[r2SCAN] Y6CuSe5 (space group #12): colour parameter L* = 63, redness (a*) = 5, b* = 17, CIE 1976 a,b chroma = 18
[r2SCAN] ScCmO4 (space group P4/mmm): reflectance (λ = 450 nm) = 17 %, reflectance (λ = 550 nm) = 23 %, reflectance (λ = 633 nm) = 26 %, reflectance (λ = 650 nm) = 27 %
[r2SCAN+U] Ca2Fe2O5 (space group #46): magnetic moment = 0.00 Bohr magnetons per atom
[r2SCAN] NbFe4Si2 (space group P42/mnm): E_f = -0.25 eV per atom
[r2SCAN] Ba8SrPd4 (space group #12): average volume per atom = 46.7 Å^3/atom
[r2SCAN] MgPd6Au5 (space group Immm): absorption cross section per unit volume of a small sphere in water from 400 to 700 nm = 19 μm²/μm³, absorption cross section per unit volume of a small sphere in water from 700 to 1350 nm = 5.4 μm²/μm³
[r2SCAN] AuGa (space group #63): Ga-site Vzz = -7.44 ×10²¹ V/m², quadrupole asymmetry parameter for gallium = 0.84, Ga quadrupolar coupling magnitude = 30.8 MHz, highest Ga NQR frequency = 17.1 MHz
[r2SCAN+U] KNpO2(CO3) (space group #194): E_f = -2.55 eV per atom
[r2SCAN+rVV10] C2H8AsNO3 (space group P21): number of electrons in occupied 2p states per C atom = 2.8, centroid of the occupied C 2p PDOS (E_VBM = 0) = -5.75 eV, number of electrons in occupied 1s states per H atom = 0.6, centroid of the occupied H 1s PDOS (E_VBM = 0) = -6.32 eV, number of electrons in occupied 4s states per As atom = 1.3, centroid of the occupied As 4s PDOS (E_VBM = 0) = -6.89 eV
[HSE06] K2TlScCl6 (space group #146): theoretical smallest direct band-gap energy Eg,dir = 4.72 eV, theoretical Eg^SOC = 4.52 eV, theoretical minimum direct band gap with spin-orbit coupling = 4.59 eV
[r2SCAN] YbOsO3 (space group #63): magnetic moment = 0.12 Bohr magnetons per atom
[r2SCAN+rVV10] CsCrTe2 (space group #160): formation energy relative to the convex hull = 0.0 meV atom⁻¹, energy of cohesion = 3.19 eV per atom, mass density = 5.68 g cm⁻³, SOC-corrected formation energy = -0.797 eV per atom
[r2SCAN] UOs4P12 (space group #204): U-projected spin moment magnitude from a calculation with spin-orbit coupling = 1.95 μ_B, net spin magnetisation including spin-orbit coupling = 1.93 μB per formula unit
[r2SCAN+U] Mn3Cr3Sn2O16 (space group Cm): shear modulus of elasticity = 67.1 GPa, E-modulus = 174 GPa, Poisson's ratio (μ) = 0.30, mass density = 5.06 g cm⁻³, bulk modulus under hydrostatic loading = 140 GPa, universal anisotropy index (5G_V/GR + KV/KR − 6) = 0.36
[r2SCAN] Cu2CdO4 (space group #141) (remark: elastically unstable): stiffness matrix element C11 = 193 GPa, stiffness matrix element C12 = 35.8 GPa, stiffness matrix element C13 = 38.7 GPa, stiffness matrix element C33 = 67.7 GPa, stiffness matrix element C44 = 17.6 GPa, stiffness matrix element C66 = -6.6 GPa
[r2SCAN+rVV10] Ba2MnS4 (space group #139): stiffness matrix element C11 = 93.3 GPa, stiffness matrix element C12 = 32.6 GPa, stiffness matrix element C13 = 34.5 GPa, stiffness matrix element C33 = 109 GPa, stiffness matrix element C44 = 18.8 GPa, stiffness matrix element C66 = 25.9 GPa